Calculated properties

Compound, Space group, System, Functional, Minimum optical phonon frequency ω_min at the Γ point (imaginary modes negative) [cm^-1]
LuAt3, Cmcm, -, rVV10, 14.96
B3 ZnO, -, +2.4% uniaxial strain along [001], Tersoff (force field), 608.9
ScAuO2, R-3m, -, PBEsol+U, 105.3
F, R-3m, at 4.5 GPa, PBEsol+D3, 54.35